r2SCAN run on MgPt2Cu (Cmmm) finished: reflectance (450 nm) = 57 %, reflectance (550 nm) = 56 %, reflectance (633 nm) = 56 %, reflectance (650 nm) = 57 %
r²SCAN shifted to the HSE06 gap run on K4(H3AsO4)(HSO4)2(SO4) (P-1) finished: onset of direct absorption at 1 per μm = 6.97 eV, calculated onset above band gap = 0.56 eV, onset of direct absorption at 10 per μm = 8.45 eV, direct absorption at 589 nm = 0.00 per μm, efficiency of an ideal solar cell 0.5 μm thick by direct absorption = 0.0 %